DFT results

Crystal & Symmetry & System & Method & Remark & Result \\
\hline
dissociative attachment process e + SiS2 → S⁻ + SiS in the gas phase & - & - & B2GP-PLYP-D3(BJ)//ωB97X-D3(BJ) & not checked against measurements & thermochemical threshold Eth(0 K) 1.41 eV \\
CCHCCHC* fragmentation step giving CCHC* + CHC* on an Ru(0001) slab & - & - & r²SCAN+rVV10//rev-vdW-DF2 & the same calculation in rev-vdW-DF2 missed its lab check & barrier height from the adsorbed reactant to the transition state 1.19 eV \\
C (carbon) & Fd-3m & O_{C}-Ge_{C}, charge -2, atom: C with 3 C at 1.45 to 1.54 Å and 1 Ge at 2.21 Å, 2.0 Å from the defect & PBEsol ΔSCF on r²SCAN geometries & such values missed their lab check & C 1s core-level shift relative to the perfect crystal -4.43 eV \\
the gas-phase dissociative ionization e⁻ + La(iPr-fmd) → La + iPr-fmd⁺ (rearranged) + 2 e⁻ & - & iPr-fmd: N,N'-diisopropylformamidinato & PBE0-D3(BJ)//ωB97X-D3(BJ) & not checked against measurements; a ground state's spin is unsure; an atom's spin-orbit lowering may be too small & thermochemical threshold Eth(0 K) 9.95 eV \\
clean c-TaN(100) substrate, distorted, after CH3F adsorption & - & molecular adsorption, coverage 0.65 nm⁻² & vdW-DF2 & the thin slab distorts; the surface is metastable, as it has a lower form; at best metastable, as a reacted form is lower in r2SCAN+rVV10 & min. d(F–Ta), adsorbate F to surface Ta 2.39 Å \\
wurtzite ZnO doped with 25% Be on the cation sites & - & σ = 0, monodomain, single SQS configuration, Zn36Be12O48 & r2SCAN meta-GGA & the same calculation in r2SCAN+rVV10 missed its lab check; functionals disagree widely & piezoelectric coefficient d33 7.5 pm/V; d33,f piezo coefficient of a clamped thin film (c-axis direction) 4.06 pm/V \\
F adatom on freestanding monolayer 1T-ZrS2 & - & - & HSE06 hybrid DFT & depends on the cell's size; the same atoms are lower as another defect; one charge is never the lowest in HSE06 (negative U); such values missed their lab check & (+/0) defect level above the top of the valence band 0.67 eV; (+/0) defect level below the bottom of the conduction band 1.38 eV; Fermi-level position of the +1/0 charge-state transition, with the vacuum level as zero -6.44 eV \\
VCl3 (vanadium(III) chloride) & R-3 & - & RPBE//rev-vdW-DF2 & has imaginary modes; open d shells are described poorly without a U; only collinear orders in a small cell were searched & total magnetic moment per formula unit 2 μ_B; maximum magnetic moment on an individual atom 1.87 μ_B \\